Calculated properties

Compound & Space group & Case & Theory & Volume [Å³ per atom] \\
\hline
ordered In0.4Ga0.4Al0.2P & R3m & - & GFN1-xTB (tight binding) & 23.5 \\
ordered CdSe0.5Te0.5 & P-6m2 & pressurized to 6 GPa & PET-MAD-S 1.6 (machine-learned potential) & 23.7 \\
ordered Mg0.5Cd0.5F2 & Cmmm & -1.5% (010) biaxial strain & PBEsol & 12.8 \\
Cu3In2AlO6 & P-3m1 & -0.5% (10-10) biaxial strain & PBEsol & 12.4 \\